Calculated properties

We ran r2SCAN meta-GGA on Hf₃Au₂Zn₄ [#12] and found that its DOS at EF with SOC is 0.61 per eV per atom.